CaCu5-type LaNi5 (P6/mmm), (30-31) surface
functional: r2SCAN
surface energy: 1.86 J/m²

tetragonal Mg2InNbN4(110) (I-42m)
functional: r2SCAN+rVV10
surface energy: 2.20 J/m²

hexagonal NdNiIn(11-20) (P-62m), ISPIN = 1
functional: r2SCAN
surface energy: 1.20 J/m²

rhombohedral Ti3Mo2Tc2(11-23) (R-3m)
functional: r2SCAN
surface energy: 3.00 J/m²